DFT results

At the r²SCAN level, cubic Fe$_3$NbNi$_{12}$ (Im$\bar{3}$m) shows a theoretical band gap of 0.00 eV.
According to r²SCAN+rVV10, triclinic ordered LaSe$_{1.75}$S$_{0.25}$ (P1) has a volume of 25.5 Å³ per atom.
At the r²SCAN level, cubic Fe$_7$Rh(211) (Im$\bar{3}$m) shows a surface energy of 2.54 J/m².
According to RPBE, monoclinic Ag$_5$Sn$_2$ (C2/c) (remark: +0.78 eV on another face) has an adsorption energy of O less that of OH by RPBE of 0.43 eV.
According to r²SCAN, monoclinic FeSc$_3$Si$_3$ (C2/m) has a bulk modulus of 109 GPa.
According to r²SCAN, monoclinic ordered MgGeAs$_{1.5}$P$_{0.5}$(31$\bar{1}$) (C2) (remark: may be polar) has a surface energy of 0.79 J/m².
According to r²SCANh, rhombohedral ordered ZnGe$_{0.9375}$Si$_{0.0625}$O$_3$ (R3) has a volume of 9.7 Å³ per atom.
According to r²SCAN, orthorhombic CuPdY (Pmma) has a density of 7.44 g/cm³, an energy above competing phases of 89 meV/atom, a cohesive energy of 4.59 eV/atom and a states at Fermi level of 0.52 per eV per atom.
At the r²SCAN level, orthorhombic Hf$_4$N$_6$Sc (Cmcm) shows a shear modulus of 124 GPa and a Young's modulus of 316 GPa.
At the r²SCAN+rVV10 level, tetragonal AgGaS$_4$Zn$_2$ (I$\bar{4}$2m) shows a surface energy of the lowest termination of (001) of 0.733 J/m².
According to HSE06, as a correction to r²SCAN+U, spinel nickel germanate(100) (remark: about 0.9 eV less on a face of like energy) has an electron affinity by HSE06 of 4.34 eV and an ionisation energy by HSE06 of 8.25 eV.
At the r²SCAN+U level, triclinic ordered MgW$_{0.5}$Mo$_{0.5}$O$_3$ (P1) shows a density of 6.39 g/cm³ and an energy above competing phases of 58 meV/atom.
At the r²SCAN, against HSE06's band edges level, interstitial S in Al7BN8 (Cm) shows a defect's donor level, below the conduction-band bottom of 3.44 eV, a defect's acceptor level, above the valence-band top of 3.34 eV and a defect's deepest level, from the nearer band edge of 1.75 eV.
According to HSE06, ScInTe3 (Cmc21) has a theoretical least direct gap of 1.27 eV and a theoretical band gap with spin-orbit coupling of 0.87 eV.
At the r²SCAN level, tetragonal yttrium dicarbide shows a formation energy of -0.36 eV per atom. As measured, it has a formation enthalpy of -113 kJ/mol (tetragonal, 298 K).
According to r²SCAN, ThTa2O7 (C2/m) has a shear modulus of 59 GPa and a Young's modulus of 161 GPa.
At the r²SCAN+U+rVV10 level, monoclinic gadolinium molybdate(010) shows a surface energy of 0.65 J/m².
According to r²SCAN, GdHfGe (P4/nmm) has a formation energy of -0.72 eV per atom.
According to DD-r²SCANH with spin-orbit coupling, cubic C$_6$CdCs$_2$FeN$_6$ (Fm$\bar{3}$m) has a theoretical band gap of 7.65 eV.
At the r²SCAN+rVV10 level, cubic MoSn$_{15}$Te$_{16}$ (Im$\bar{3}$m) shows a formation energy of -0.22 eV per atom.
At the r²SCAN level, cubic GaPtSn (F$\bar{4}$3m) shows a bulk modulus of 118 GPa.
According to r²SCAN, cubic Ni$_4$PtU(110) (F$\bar{4}$3m) has a work function of 3.82 eV.
At the r²SCAN level, tetragonal Re$_4$Ti$_5$Zn (P4/mmm) shows a shear modulus of 75 GPa and a Young's modulus of 200 GPa.
According to r²SCAN+rVV10, monoclinic BiSb$_7$Te$_{12}$ (C2/m) has a magnetic moment of 0.00 μB per atom.
At the r²SCAN+rVV10 level, Ba3H5I (P-6m2) shows a density of 4.77 g/cm³, an energy above competing phases of 8 meV/atom and a cohesive energy of 3.13 eV/atom.
At the r²SCAN level, orthorhombic AlNdPt (Pnma) shows a mean energy of a set of vacancies of 1.54 eV.
According to r²SCAN, tetragonal CuIn$_4$Pt (P4/mmm) has a volume of 21.4 Å³ per atom.
According to r²SCAN, tetragonal Hg1201(102) (P4/mmm) has a surface energy of 0.71 J/m².
According to r²SCAN, hexagonal gadolinium indate has a shear modulus of 62 GPa and a Young's modulus of 163 GPa.
At the r²SCAN+rVV10 level, orthorhombic As$_3$SrTh$_2$(010) (Immm) shows a work function of 2.89 eV.
According to r²SCAN, YMg16Al12 (I-43m) has a formation energy of -0.07 eV per atom.
According to HSE06, cubic AgS$_2$ (Pa$\bar{3}$) has a volume of 20.0 Å³ per atom.